DFT results

formula; system; method; remark; result
cubic diamond (C); substitutional antimony atom (Sb_C), charge 0, spin 1/2, about C3v symmetry, nucleus: C with 4 C at 1.53 to 1.55 Å, 4.39 Å from the atom with the most spin, mean of 3 alike; PBEsol on HSE06 geometries; the cell is far too small for this state; "¹³C Fermi contact term a 39.4 MHz; axial component b of the carbon-13 hyperfine tensor (A∥ = a + 2b) 0.40 MHz; net spin within the atom's Voronoi cell 0.009 electrons"
3C-SiC; cobalt incorporated on the silicon sublattice (Co_Si), 3C polytype, charge -2, spin 3/2, about Td symmetry, nucleus: C with 3 Si at 1.82 Å and 1 Co at 2.02 Å, 2.02 Å from the atom with the most spin, mean of 4 alike; r2SCAN on HSE06 geometries; in a test radical the isotropic part was over 25% off the all-electron value; "¹³C Fermi contact term a 0.26 MHz; axial component b of the carbon-13 hyperfine tensor (A∥ = a + 2b) 2.56 MHz"